{"formula": "Al2InGaO6", "sg": "R3", "case": "+0.8% [11-20] uniaxial strain", "xc": "PET-OMAD-S+D3(BJ) (machine-learned potential)", "strain energy E_s [meV/atom]": 0.578, "σ_uniaxial (tensile > 0) [GPa]": 2.446}
{"formula": "YScN2", "sg": "P4/mmm", "case": "-1% [110] uniaxial strain", "xc": "vdW-DF2", "strain energy E_s [meV/atom]": 1.131, "σ_uniaxial (tensile > 0) [GPa]": -2.671}
{"formula": "Ba2ZrTiO6", "sg": "P4/mmm", "case": "-2.4% (100) biaxial strain, out-of-plane dimension fixed", "xc": "GGA-PBEsol", "strain energy E_s [meV/atom]": 21.92, "mean in-plane stress σ_∥ (positive = tensile) [GPa]": -11.21}
{"formula": "ScBiAl2O6", "sg": "R3", "case": "-1.6% uniaxial strain along [1-100]", "xc": "PET-MAD-S 1.6+D3(BJ) (machine-learned potential)", "strain energy E_s [meV/atom]": 2.417, "σ_uniaxial (tensile > 0) [GPa]": -4.807}